DFT results

Task: estimate the r2SCAN+D3(BJ)-ATM+SOC result for MgLaSn (P31m, #157).
Answer: density of states within about 0.4 eV of the Fermi level 0.730 states/eV per atom

Q: What does PBEsol+DMFT give for a neutral Co-site vacancy (next to 1 Co and 7 Sn) in Co3Sn4 (R-3m, #166) (28-atom cell)?
A: The largest lasting moment of a d shell in the paramagnet is 0.515 μB and the largest instantaneous moment of a d shell is 1.474 μB.

Task: estimate the PET-OMAD-S (machine-learned potential) result for TiHf6Zr2 (Amm2, #38).
Answer: transverse speed of sound in a polycrystal 1.941 km/s and elastic Debye temperature 234.1 K

Task: estimate the HSE06 result for Ag on the Pt site in Y2Pt (Pnma, #62) (1 in 8).
Answer: substitution energy 2.50 eV

Q: What does PBEsol give for HfTiMoPd (P4mm, #99)?
A: The density of states within about 0.4 eV of the Fermi level is 0.704 states/eV per atom.

Task: estimate the r2SCAN result for the (100) surface plane of KAgSe (P4/nmm, #129) (4.4 Å film).
Answer: surface energy 0.36 J/m2

Q: What does PBEsol give for a (10-10) film of Hf6AgSb2 (about 13 Å thick (on the ordered crystal's own axes))?
A: The work function is 4.06 eV.

Task: estimate the r2SCAN result for Ag2In4BiSbTe4 (C222, #21).
Answer: formation energy -0.29 eV/atom

Task: estimate the r2SCAN+SOC result for Sc on the Nb site in A15 Nb3Te (1 in 24).
Answer: substitution energy -0.20 eV

Task: estimate the HSE06 result for CsVSSe2 (P-1, #2).
Answer: largest spin moment on one atom 1.250 μB

Task: estimate the HSE06 result for a (100) surface slab of iridium monoboride (about 8 Å thick, with Co for the outermost Ir).
Answer: calculated band gap 0.00 eV

Q: What does r2SCAN+rVV10 give for Ru on the Re site in Cs3ReO4 (Imm2, #44) (1 in 4)?
A: The net spin moment of the cell is 1 μB and the largest spin moment on one atom is 0.515 μB.